| Formula | Case | Theory | Remark | Result |
|---|---|---|---|---|
| HfCp(NMe2)3 adsorbed on θ-TaN(0001), with a full layer of NH in the places of the next N | coverage 1.12 per nm², intact | r2SCAN+rVV10 | an idealized termination | closest nonbonded H···H contact between adsorbate and surface 2.02 Å; largest-magnitude change in Hf-C bond length on adsorption (signed) -0.048 Å; largest-magnitude change in Hf-N bond length on adsorption (signed) 0.022 Å |
| SiMe3Cl adsorbed on β-Si3N4(10-10) with 4.5 NH2 and 4.5 NH per nm² | molecular adsorption, coverage 0.76 nm⁻² | r2SCAN+rVV10 | - | closest nonbonded H···H contact between adsorbate and surface 2.06 Å; largest-magnitude change in Si-Cl bond length on adsorption (signed) 0.015 Å |